DFT results

Q: What does r²SCAN+rVV10 give for a surface O atom (bonded to 2 H and Hf; donating an H bond to O; 0.4 Å above the adsorbate-free surface's top heavy atom) beside reacted tBuCOOH (split into C5H9O2 (on Hf) and H (on O)) on hydroxyl-covered monoclinic HfO$_2$($\bar{1}$11) with OH densities of 2.3 nm⁻² (terminal) and 2.3 nm⁻² (bridging) (surface coverage 0.76 nm⁻²) (remark: other products may be lower)?
A: The smallest bonded O–H distance is 0.97 Å, the O-H bond length (max) is 1.01 Å, the oxygen–hafnium bond length is 2.29 Å and the H-bond distance between its own H and the accepting O atom is 1.66 Å.